At the r²SCAN, for the best-conducting or the mean polarisation level, orthorhombic ZrCuSn [Pnma, orthorhombic] (remark: above a zero of ε1 at 0.73 eV that is too damped to count) shows an energy of the lowest plasmon for the best-conducting or the mean polarisation of 15.59 eV.
According to r²SCAN+rVV10, for the best-conducting or the mean polarisation, orthorhombic ditantalum silicide [Pnma, orthorhombic] (remark: above a zero of ε1 at 1.65 eV that is too damped to count) has an energy of the lowest plasmon for the best-conducting or the mean polarisation of 21.18 eV.
At the PBEsol, for the best-conducting or the mean polarisation level, tetragonal La2Te [I4/mmm, tetragonal] (wavelength: 633, thickness: 10) (remark: above a zero of ε1 at 2.70 eV that is too damped to count) shows an energy of the lowest plasmon for the best-conducting or the mean polarisation of 11.45 eV.
According to r²SCAN, for the best-conducting or the mean polarisation, tetragonal Fe5Al4 [I4/mmm, tetragonal] (remark: above a zero of ε1 at 1.65 eV that is too damped to count) has an energy of the lowest plasmon for the best-conducting or the mean polarisation of 18.51 eV.
At the r²SCAN, for the best-conducting or the mean polarisation level, D022 titanium trialuminide [I4/mmm, tetragonal] (remark: above a zero of ε1 at 0.97 eV that is too damped to count) shows an energy of the lowest plasmon for the best-conducting or the mean polarisation of 16.69 eV.
At the r²SCAN+rVV10, for the best-conducting or the mean polarisation level, orthorhombic SrNi2Si [Pmmn, orthorhombic] (remark: above a zero of ε1 at 0.86 eV that is too damped to count) shows an energy of the lowest plasmon for the best-conducting or the mean polarisation of 13.28 eV.
At the r²SCAN, for the best-conducting or the mean polarisation level, orthorhombic PdZn2 [Cmm2, orthorhombic] shows an energy of the lowest plasmon for the best-conducting or the mean polarisation of 11.82 eV.
According to r²SCAN, for the best-conducting or the mean polarisation, vanadium dioxide(M1) has an energy of the lowest plasmon for the best-conducting or the mean polarisation of 1.69 eV.